* ordered Ba₀.₈Ca₀.₂Te [R3̄m], (112̄0) slab, film thickness 4.8 Å: HISS ionization potential 5.15 eV
* MAX-phase Nb₂GaC, Pt(Ga) center, 1 of 8 replaced: N12 mean density of states in a window of roughly ±0.4 eV centred on E_F 0.415 states/eV per atom
* C3 Hf2 Zr1 [P3̄m1], Nb(Zr) center, 25% Nb-doped: r²SCAN+SOC mean density of states in a window of roughly ±0.4 eV centred on E_F 0.164 states/eV per atom
* Na2SrSnCl6 [R3]: hybrid DFT (HSE06) length of lattice vector a 7.226 Å, lattice parameter c 19.14 Å
* As1 Fe1 Ta1 [Pnma], neutral Ta(Fe) center, pure-element reservoirs, 24-atom supercell: MS1 (remark: doubtful: it includes the strain energy of another functional's geometry) defect formation energy 1.81 eV
* ZrPdAl5 [P4/mmm], Ni substituting for Pd, 1 in 4: optB88-vdW mean density of states in a window of roughly ±0.4 eV centred on E_F 0.388 states/eV per atom
* HfZrTiPd4As4 [P1], neutral Zr interstitial, 33-atom cell: hybrid DFT (HSE06) calculated energy gap between occupied and unoccupied states 0.000 eV
* Ga1 Ir2 Ti8 [C2/m], (110) slab, film thickness 8.2 Å: r²SCAN+D3(BJ)+SOC (remark: doubtful: it includes the strain energy of another functional's geometry) surface formation energy 2.52 J/m^2
* Ge1 Si8 Sn3 [P3m1], P(Si) center (site 6 of 8), 1 of 24 replaced: hybrid DFT (HSE06) (remark: doubtful: the moment doesn't fit the electron count, so bands are partly filled on this k-mesh) calculated energy gap between occupied and unoccupied states 0.000 eV, total spin magnetic moment of the cell 0.501 Bohr magnetons, maximum local spin moment 0.021 Bohr magnetons
* Tl2ReBr6 [C2/m], sheet, 2 layers: r²SCAN+rVV10 (remark: not the ground state) ionization potential 6.08 eV
* Rh8 Ti1, thin film exposing the (110) face, parent-cubic {100} orientation, thickness of about 11 Å, with replacement of the outermost rhodium by platinum: HISS mean density of states in a window of roughly ±0.2 eV centred on E_F 0.562 states/eV per atom
* ordered KCaAs₀.₂₅P₀.₇₅ [I4mm]: MS0 calculated band gap E_g 2.29 eV
* Bi2 Ge2 Se5 [Cm], (010) slab, film thickness 5.7 Å: r²SCAN+rVV10 calculated lowest direct band-gap energy E_dir 1.533 eV
* ZrO2, (110) film, about 7 Å thick: WC ionization potential 5.87 eV
* C1 Cd1 F1 K1 O3 [P6̄c2], neutral Va(Cd) center, supercell of 42 atoms: DFT (PBEsol) maximum local spin moment 0.137 Bohr magnetons
* NbRuNiAl [I-4m2]: DFT (PBEsol) incompressibility 217 GPa
* Br2 O1 Rb4 [I4/mmm], (100) slab, film thickness 13.5 Å: HSE03 calculated band gap E_g 1.36 eV
* Hf2 Si1, thin film exposing the (101̄0) face, approximately 12 Å thick, with Ti on the outermost Hf sites: DFT (PBEsol) mean NN distance 2.678 Å, distance between the outermost atomic planes 10.49 Å, distance from a substituent to the closest unsubstituted atom of the slab 2.645 Å
* Mg1 Sn5 Te6 [C2/m], (010) slab, film thickness 19.8 Å: rVV10 ionization potential 4.63 eV
* Al4 Co1 Ir1 Ni2 [I4mm], neutral Va(Ni) center (14-fold site), supercell of 32 atoms: hybrid DFT (HSE06) mean density of states in a window of roughly ±0.4 eV centred on E_F 0.186 states/eV per atom, spin polarisation of the electronic states near the Fermi level 21.09 %, total spin magnetic moment of the cell 7.918 Bohr magnetons, maximum local spin moment 1.516 Bohr magnetons
* In1 O1 Sc1 [R3̄m], (112̄0) slab, film thickness 10.3 Å: DFT (PBEsol) surface formation energy 0.95 J/m^2
* B1 Ir2 La1 Zn2 [P4/mmm], neutral Va(La) center, pure-element reservoirs, 24-atom supercell: PET-OMAD-S (machine-learned potential) defect formation energy 3.24 eV
* Bi1 Ga1 Zr6 [Pm3̄], Ge(Ga) center, 1 of 4 replaced: DFT (r2SCAN) mean density of states in a window of roughly ±0.4 eV centred on E_F 1.163 states/eV per atom
* Ca3 In1 N3 [Cmcm]: TM (remark: doubtful: it includes the strain energy of another functional's geometry) formation energy per atom -0.64 eV per atom